Computed values

crystal; theory; remark; result
a single Ni adatom on W(110) under 3% of biaxial tension; GGA-PBEsol; not checked against measurements; Ed (hopping, easiest direction) 0.500 eV
isolated Mg adatom on the bare AlN(10-10) surface; HSE06//r2SCAN+rVV10; the same calculation in r2SCAN+rVV10 missed its lab check on barriers; "Ed (hopping, easiest direction) 0.224 eV; adatom migration barrier for hopping in the second most favourable direction 0.876 eV"
isolated Ru adatom on 2 ML of pseudomorphic Ag on Pt(111); RPBE; "not checked against measurements; the added element's arrangement is assumed"; Ed (hopping, easiest direction) 0.064 eV
tantalum adatom on iridium (100); r2SCAN+rVV10; this method missed its lab check on barriers; "Ed (hopping, easiest direction) 1.592 eV; adatom–surface atom exchange barrier, Eex 1.286 eV"
platinum adatom on copper (110); r2SCAN+rVV10; this method missed its lab check on barriers; "Ed (hopping, easiest direction) 0.507 eV; adatom migration barrier for hopping in the second most favourable direction 2.131 eV; adatom–surface atom exchange barrier, Eex 0.310 eV"
a single Pb adatom on monolayer WSe2; HSE06//r2SCAN+rVV10; the same calculation in r2SCAN+rVV10 missed its lab check on barriers; Ed (hopping, easiest direction) 0.259 eV
single Cl adatom on monolayer MoTe₂; r2SCAN+rVV10; this method missed its lab check on barriers; Ed (hopping, easiest direction) 0.118 eV
W monomer on Ta(110) with a quarter of the first-layer atoms replaced by Cr; r2SCAN+rVV10; "not checked against measurements; the added element's arrangement is assumed"; "Ed (hopping, easiest direction) 1.693 eV; adatom–surface atom exchange barrier, Eex 1.097 eV"
a single In adatom on bare Ge(100), with buckled dimers (p(2×2)); rev-vdW-DF2; "the same calculation in r2SCAN+rVV10 missed its lab check on barriers; the search for paths was incomplete"; "Ed (hopping, easiest direction) 0.255 eV; adatom migration barrier for hopping in the second most favourable direction 0.344 eV"
adsorbed Cu monomer on Al(111) stretched biaxially by 3%; GGA-PBEsol; not checked against measurements; "Ed (hopping, easiest direction) 0.065 eV; adatom–surface atom exchange barrier, Eex 0.149 eV"